Simulation summary

Compound  Method  Remark  Thermochemical threshold Eth(0 K) [eV]
electron-induced heterolytic cleavage AsOF → AsO⁺ + F⁻ in the gas phase  r2SCAN-D4//ωB97X-D3(BJ)  not checked against measurements  10.07
formation of the loosely bound complex AlCl(OH2)⁻ and a free Cl atom by DEA to AlCl2(OH2) in the gas phase  CCSD(T)//ωB97X-D3(BJ)  not checked against measurements  3.25